Simulation summary

rhombohedral Mg$_{4}$Au$_{3}$Sn (space group #166) / DFT-HSE06 / calculated band-gap energy 0.00 eV